triclinic OsCuF6 (P-1); r²SCAN+U; magnetic moment 0.00 Bohr magnetons per atom
monoclinic CuCr3P4O16 (Pm); r²SCAN+U; magnetic moment 0.29 Bohr magnetons per atom